Simulation summary

Formula, System, Functional, Remark, Result
"thermal ALD of Ir on Ir(211) from IrF6, then NH3", "doses: 10 Pa for 2 s then 100 Pa for 10 s, with 5 s purges", a mean-field microkinetic model on r²SCAN+rVV10//rev-vdW-DF2 (worse than guessing on published processes), "this model missed its lab check; every site acts as a step edge in the model; etching; that may be false, as this functional puts deposition too far uphill", net growth per cycle (GPC) of Ir at 200 °C -0.87 atoms/nm²; net growth per cycle (GPC) of Ir at 400 °C -36000 atoms/nm²
"thermal ALD of IrSi on Si-terminated IrSi(011) (axes b < a < c) from IrF6, then SiH3CH3", "doses: 10 Pa for 2 s then 100 Pa for 10 s, with 5 s purges", a mean-field microkinetic model on RPBE//rev-vdW-DF2 (worse than guessing on published processes), "this model missed its lab check; depends on steps whose barriers are unknown; some by-products' volatility is assumed; saturation is unsure, as dense layers rebuild the surface; self-limited growth; the amount may depend on the film's assumed reach", net growth per cycle (GPC) of Ir at 300 °C 6.4 atoms/nm²; net growth per cycle (GPC) of Si at 300 °C 6.7 atoms/nm²